{"formula": "InGaZnO₄ in the amorphous state", "case": "Zn atom (bonded to 4 O at 1.93 to 2.13 Å), defect-free, quenched sample 4", "xc": "LAK on r2SCAN geometries", "remark": "such values missed their lab check; a learned potential made the glass", "⁶⁷Zn quadrupole coupling constant (C_Q) [MHz]": 23.8}
{"formula": "amorphous Ga-Zn oxide (Ga:Zn = 1:2)", "case": "Zn atom (bonded to 4 O at 1.92 to 2.06 Å), defect-free, quenched sample 2", "xc": "r2SCAN with semicore states", "remark": "such values missed their lab check; a learned potential made the glass; the sign means little, as η is near 1", "⁶⁷Zn quadrupole coupling constant (C_Q) [MHz]": -23.3}
{"formula": "amorphous indium gallium zinc oxide with an atomic ratio of In:Ga:Zn = 1:3:6", "case": "Zn atom (bonded to 4 O; 3.51 Å from the defect) at an O vacancy (charge +2; the missing O was bonded to 2 Ga and 1 Zn; nearest metals Ga at 1.8 Å, Zn at 2.0 Å, Ga at 2.7 Å, Zn at 3.0 Å and Zn at 3.5 Å)", "xc": "HSE06 on r2SCAN geometries", "remark": "such values missed their lab check; a learned potential made the glass; includes a lasting rearrangement of the glass", "⁶⁷Zn quadrupole coupling constant (C_Q) [MHz]": 28.9}
{"formula": "amorphous indium gallium zinc oxide with an atomic ratio of In:Ga:Zn = 5:1:6", "case": "Zn atom (bonded to 5 O; 3.16 Å from the defect) at interstitial H (charge -1; as H on metal; nearest metals Zn at 1.7 Å, In at 2.0 Å, In at 2.8 Å, In at 3.0 Å and Zn at 3.1 Å)", "xc": "LAK on r2SCAN geometries", "remark": "such values missed their lab check; a learned potential made the glass; usually not the lowest form at this charge", "⁶⁷Zn quadrupole coupling constant (C_Q) [MHz]": -15.5}